Computed values

At the DFT-r2SCAN level, MnCo2Ni9 (space group I4/mmm) (I4/mmm order with 56% unlike pairs) shows a theoretical density of 8.970 g/cc, an average nearest-neighbour interatomic distance of 2.458 Å, an a of 4.953 Å and a c of 21.16 Å.

At the DFT-r2SCAN level, TiNiAl6 (space group C2) shows a theoretical density of 3.777 g/cc, an average nearest-neighbour interatomic distance of 2.676 Å, an a of 8.828 Å, a unit-cell parameter b of 11.62 Å, a c of 7.653 Å and a β (conventional cell) of 115.5 degrees.